First-principles data

(0001)-oriented β-Si3N4 with surface concentrations of 6.0 × 10¹⁴ NH2/cm² and 6.0 × 10¹⁴ NH/cm², Hf atom (in C2H11AlHfN3; bonded to 3 N, and to 4 N of the surface) of the adsorbed product of the step Hf-N-H* + AlMe3 → Hf-N-AlMe2* + CH4 (earlier: HfCl4 binds at N-H and loses Cl as HCl, then NH3 replaces the grafted group's Cl with NH2, releasing HCl (three times)), coverage 0.67 per nm² by r2SCAN ΔSCF on r2SCAN+rVV10 geometries (remark: its lab check passed, but had no case like this; its calibration, in a metal, may not carry over; the product may have lower forms; less sure for a transition metal in a compound) → core-level Hf 4f7/2 binding energy (from the vacuum level of the adsorbate-free surface, calibrated to one measured line) 19.12 eV
the reaction BHCl* → BCl* + H* on W(110) by harmonic transition-state theory on RPBE//rev-vdW-DF2 → log10 of the forward rate constant in s⁻¹ (200 °C) 12.0, log10 of the forward rate constant in s⁻¹ (300 °C) 12.2, log10 of the forward rate constant in s⁻¹ (400 °C) 12.3, log10 of the backward rate constant in s⁻¹ (300 °C, per site at unit coverages) 9.2
MFM capacitor at V = 0 (film: Pca21 Hf0.5Zr0.5O2 (001), both electrodes: Mo (110)), 8 cation planes thick, ordered alloy, bcc Mo strained to fit the film, abrupt single-domain model, polarization counted from cubic fluorite, polarized from bottom to top, with one O vacancy between cation planes 6 and 7 from the bottom, on a site that is threefold in the bulk, one per 79 Å², neutral cell by r2SCAN+rVV10 (remark: not checked against measurements) → vacancy formation energy (relative to O2 at 0 K, uncorrected) 6.92 eV, number of electrons that the defect gives the bottom electrode's own atoms (Bader) 0.00, number of electrons that the defect gives the top electrode's own atoms (Bader) 0.03
clean molybdenum (110) surface, reaction MoOF4 → MoF4* + O*, 1.12 nm² cell by RPBE//r2SCAN+rVV10 (remark: r2SCAN+rVV10 missed its lab check on barriers; a higher saddle may lie on the way; a lower path may exist) → transition-state energy (relative to the separated reactants) -1.87 eV, largest barrier from a minimum on the path itself 0.00 eV